Calculated properties

tetragonal BaO6Pa2 (space group I4/mmm, no. 139) / r2SCAN, of the electrons alone, at long wavelengths / refractive index: 2.263 / birefringence: 0.161
tetragonal Mn3P2S2Sr2 (space group P4/nmm, no. 129) / r2SCAN+rVV10 / magnetic moment: 0.00 μB per atom